Calculated properties

| Formula | Case | Functional | Remark | Result |
|---|---|---|---|---|
| gaseous Si(OSiH3) | name: (siloxo)silicon | G0W0@ωB97X-D3(BJ)//ωB97X-D3(BJ) | not checked against measurements | ionization energy of occupied level 7, counted from the highest, degenerate levels grouped 14.4 eV; ionization energy of occupied level 8, counted from the highest, degenerate levels grouped 14.6 eV; ionization energy of occupied level 9, counted from the highest, degenerate levels grouped 16.4 eV; ionization energy of occupied level 10, counted from the highest, degenerate levels grouped 16.6 eV; ionization energy of occupied level 11, counted from the highest, degenerate levels grouped 19.5 eV; ionization energy of occupied level 12, counted from the highest, degenerate levels grouped 30.4 eV |
| gaseous WFCl2 | name: dichlorofluorotungsten | G0W0@ωB97X-D3(BJ)//ωB97X-D3(BJ) | not checked against measurements | ionization energy of occupied level 7, counted from the highest, degenerate levels grouped 13.6 eV; ionization energy of occupied level 8, counted from the highest, degenerate levels grouped 14.4 eV; ionization energy of occupied level 9, counted from the highest, degenerate levels grouped 15.3 eV; ionization energy of occupied level 10, counted from the highest, degenerate levels grouped 15.7 eV; ionization energy of occupied level 11, counted from the highest, degenerate levels grouped 16.0 eV; ionization energy of occupied level 12, counted from the highest, degenerate levels grouped 16.5 eV |
| gaseous BMe(NH2) | name: amido(methyl)boron | G0W0@ωB97X-D3(BJ)//ωB97X-D3(BJ) | not checked against measurements | ionization energy of occupied level 7, counted from the highest, degenerate levels grouped 17.3 eV; ionization energy of occupied level 8, counted from the highest, degenerate levels grouped 17.6 eV; ionization energy of occupied level 9, counted from the highest, degenerate levels grouped 17.6 eV; ionization energy of occupied level 10, counted from the highest, degenerate levels grouped 22.6 eV; ionization energy of occupied level 11, counted from the highest, degenerate levels grouped 27.6 eV |
| gaseous Si(iPr)F2 | name: difluoro(isopropyl)silicon | G0W0@ωB97X-D3(BJ)//ωB97X-D3(BJ) | not checked against measurements | ionization energy of occupied level 7, counted from the highest, degenerate levels grouped 15.3 eV; ionization energy of occupied level 8, counted from the highest, degenerate levels grouped 15.4 eV; ionization energy of occupied level 9, counted from the highest, degenerate levels grouped 15.6 eV; ionization energy of occupied level 10, counted from the highest, degenerate levels grouped 16.0 eV; ionization energy of occupied level 11, counted from the highest, degenerate levels grouped 16.2 eV; ionization energy of occupied level 12, counted from the highest, degenerate levels grouped 16.2 eV |
| gaseous La(NCO)3 | name: tris(isocyanato)lanthanum | G0W0@ωB97X-D3(BJ)//ωB97X-D3(BJ) | not checked against measurements | ionization energy of occupied level 7, counted from the highest, degenerate levels grouped 26.7 eV; ionization energy of occupied level 8, counted from the highest, degenerate levels grouped 27.3 eV; ionization energy of occupied level 9, counted from the highest, degenerate levels grouped 28.0 eV; ionization energy of occupied level 10, counted from the highest, degenerate levels grouped 28.4 eV; ionization energy of occupied level 11, counted from the highest, degenerate levels grouped 33.4 eV |
| gaseous Ge(SH)3 | name: tris(sulfanyl)germanium | G0W0@ωB97X-D3(BJ)//ωB97X-D3(BJ) | not checked against measurements | ionization energy of occupied level 7, counted from the highest, degenerate levels grouped 11.9 eV; ionization energy of occupied level 8, counted from the highest, degenerate levels grouped 13.5 eV; ionization energy of occupied level 9, counted from the highest, degenerate levels grouped 13.9 eV; ionization energy of occupied level 10, counted from the highest, degenerate levels grouped 14.4 eV; ionization energy of occupied level 11, counted from the highest, degenerate levels grouped 16.6 eV; ionization energy of occupied level 12, counted from the highest, degenerate levels grouped 17.0 eV |
| gaseous C2F5Br | name: bromopentafluoroethane | G0W0@ωB97X-D3(BJ)//ωB97X-D3(BJ) | - | ionization energy of occupied level 7, counted from the highest, degenerate levels grouped 17.7 eV; ionization energy of occupied level 8, counted from the highest, degenerate levels grouped 19.2 eV |
| gaseous YCl3 | name: yttrium trichloride | G0W0@ωB97X-D3(BJ)//ωB97X-D3(BJ) | not checked against measurements | ionization energy of occupied level 7, counted from the highest, degenerate levels grouped 34.3 eV |